DFT results

rutile (titanium dioxide) by DFT-LDA -> theoretical band gap 1.8 eV; vs expt.: band gap 3.1 eV (rutile, nominal reported gap)
monoclinic Ti₂Ta₂Si₃Ge (space group Pm) by PET-MAD-S 1.6 (machine-learned potential) -> volume 16 Å³/atom
tetragonal Cs₂Sn₂IBrCl₄ (space group P4/mmm), 1/1 superlattice by PET-MAD-S 1.6 (machine-learned potential) -> energy of formation -1.5 eV/atom
hexagonal Pb₂CSn (space group P6₃mc) by DFT (PBE) -> energy of formation 0.8 eV/atom
hexagonal Ag₃Au₃InSn (space group P6̄m2), 1/1 superlattice by DFT (r2SCAN) -> volume 19 Å³/atom
trigonal Zn₂PI (space group P3m1) by DFT-LDA -> energy of formation -0.4 eV/atom
BaNi2As2 (space group C2/m) by DFT (PBEsol) -> mean distance from Ni to its 4 nearest neighbours 2.339 Å
marcasite iron disulfide by DFT (PBEsol) -> theoretical band gap 0.9 eV
SnSSe, two-dimensional (2D) nanosheet, bilayer, one layer rotated by 180°, Se directly above Se by DFT-LDA (remark: doubtful) -> electron affinity 5.7 eV
monoclinic CsLuSeS (space group P2/m), 1/1 superlattice by LAK -> energy of formation -2.0 eV/atom
tungsten disulfide (WS₂), two-dimensional (2D) nanosheet, bilayer, 0° twist, S atop W by DFT-LDA -> theoretical smallest direct gap 1.819 eV
AgAlTe2 (space group P3m1) by hybrid DFT (HSE06) -> theoretical band gap 0.0 eV; vs expt.: AgAlTe2 (I-42d): band gap 2.27 eV